First-principles data

We ran r²SCAN+rVV10 on the etch step Cl(g) → Cl (on the site's own Si), with the surface's Si-Si and Si-Si (the named bond) parted, and Si-Cl formed (the first reaction of Cl• near the Si-Si back bond of (*Si)2SiCl2; once the site has reacted with 1 Cl2) on mono-Cl-terminated Si(111), one Cl per top-layer Si (surface unit cell of 1.15 nm²) (remark: an adsorbed atom starts beneath the surface; includes the strain of a crowded layer; its electronic state is in doubt) and found that its d(Si–Cl) of the new bond in the product is 2.04 Å. We ran r²SCAN+rVV10 on the etch step (*N)2(*NH)SiCl + HCl(g) + H2O(g) → (*N)(*NH)SiCl2 + *NH + H2O(g) (HCl breaking the Si-N back bond (to *N), with H2O as the proton's relay) on β-Si3N4(0001) with 6.0 NH2 and 6.0 NH per nm² (1.50 nm² cell) and found that its newly formed Si–Cl bond distance in the product state is 2.35 Å and its newly formed N–H bond distance in the product state is 1.01 Å.